compound & space group & theory & remark & result \\
\hline
MgRh3Ir2 & C2/m & r2SCAN & - & volume 14 Å³/atom \\
PbRa₂Se₃ & Immm & r2SCAN+rVV10 shifted to the HSE06 gap & - & refractive index at 589 nm (along a) 2.84; refractive index at 589 nm (along b) 3.18; refractive index at 589 nm (along c) 2.74 \\
Na₂KSbCl₆ & R3 & r2SCAN+rVV10 & - & distance to the next valence band 1.08 eV \\
Ga₂Au₂YLa & P3̄m1 & r2SCAN & - & calculated band gap with spin-orbit coupling 0.00 eV \\
FePbP₂O₇ & P2₁/c & r2SCAN+U & - & mean Bader charge (Pb) 1.57 e; mean Bader charge (Fe) 1.53 e; mean Bader charge (P) 3.87 e; mean Bader charge (O) -1.55 e \\
Mg3Ga4Al & Pmma & r2SCAN & - & reflectance (450 nm) 83 %; reflectance (550 nm) 81 %; reflectance (633 nm) 84 %; reflectance (650 nm) 84 % \\
HgAg₂TlF₈ & F222 & r2SCAN & - & hole mass (along a) 29 m_e; hole mass (along b) 36 m_e \\
NiMg₅ & Pmma & r2SCAN & - & electrons per atom (filled shells, Ni 3d) 9.2; band centre from the Fermi level (filled shells, Ni 3d) -1.56 eV \\
In₂BaTe₄ & I422 & r2SCAN+rVV10 & - & electron effective mass 0.26 m_e \\
Ga₅IrSr & P4/mmm & r2SCAN & - & mean Bader basin volume (Sr) 16.7 Å³; mean Bader basin volume (Ir) 23.6 Å³; mean Bader basin volume (Ga) 19.3 Å³ \\
IrGeAs & P2₁/c & r2SCAN & - & states at the Fermi level per eV per atom of its element (Ir 5d) 0.033; states at the Fermi level per eV per atom of its element (Ge 4s) 0.002; states at the Fermi level per eV per atom of its element (Ge 4p) 0.022; states at the Fermi level per eV per atom of its element (As 4s) 0.001; states at the Fermi level per eV per atom of its element (As 4p) 0.029 \\
Cr₁₂Ga₂Zn₃S₂₄ & I4̄m2 & r2SCAN & - & shear modulus 43.6 GPa; Young's modulus 112 GPa; Poisson ratio 0.28; density 3.85 g/cm³; hydrostatic bulk modulus 86.1 GPa; universal anisotropy index 0.19 \\
Pb2TcF8 & C2/m & r2SCAN & - & magnetic moment 0.0 μB/atom \\
AlMoV₂ & P4/mmm & r2SCAN & - & Neel temperature 646 K; mean field temperature 798 K; Curie Weiss temperature 400 K; magnon bandwidth 515 meV; fastest magnon speed 74 km/s \\
CsKBe2Cl6 & C2/c & r2SCAN+rVV10 shifted to the HSE06 gap & - & refractive index at long wavelengths 1.55; electronic permittivity 2.41; refractive index at 589 nm 1.57; birefringence at long wavelengths 0.052; birefringence at 589 nm 0.055; Abbe number 54 \\
InPdIrHf & F4̄3m & r2SCAN & metallic, and in good metals electrons carry most of the heat & bulk over shear modulus 4.88; longitudinal sound speed 4.09 km/s; transverse sound speed 1.64 km/s; mean sound speed 1.86 km/s; Debye temperature 214 K; minimum lattice thermal conductivity 0.61 W/(m K) \\